Simulation summary

O vacancy near the interface of amorphous Al2O3 on bixbyite In2O3(001), 1.9 Å from interface 1 in a-Al2O3, coordinated by 3 Al; DFT (r2SCAN) (remark: one site in one model; shallow levels aren't counted; includes a wider rearrangement of the stack; a lower structure may be missing); stable charge state across the band gap of bixbyite In2O3: 2 e